DFT results

Compound & Symmetry & Case & Method & Median free path (heat carriers) [nm] & Median speed (heat carriers) [km/s] & Median lifetime (heat carriers) [ps] \\
\hline
CrV(PO$_4$)$_2$F$_2$ & P$\bar{1}$ & temperature: 300 K & r2SCAN+U & 30 & 3.7 & 7.8 \\
LiSiBO$_4$ & I$\bar{4}$ & temperature: 600 K & DFT (r2SCAN) & 16 & 4.6 & 3.0 \\
Ag$_3$NbTe$_2$Se$_2$ & Cmm2 & temperature: 300 K & r2SCAN+rVV10 & 68 & 1.2 & 46 \\
Ba$_2$ZrSnO$_6$ & Fm$\bar{3}$m & temperature: 300 K & DFT (r2SCAN) & 14 & 3.3 & 6.1 \\
defect chalcopyrite mercury thiogallate & - & temperature: 600 K & DFT (r2SCAN) & 35 & 1.9 & 20 \\
half-Heusler TiRhSb & - & temperature: 300 K & DFT (r2SCAN) & 110 & 2.7 & 31 \\
KNaMg$_2$Si$_4$O$_{10}$F$_2$ & C2/m & temperature: 300 K & DFT (r2SCAN) & 9.4 & 4.0 & 2.2 \\
La$_3$Au$_3$Bi$_4$ & I$\bar{4}$3d & temperature: 600 K & r2SCAN+rVV10 & 29 & 1.7 & 12 \\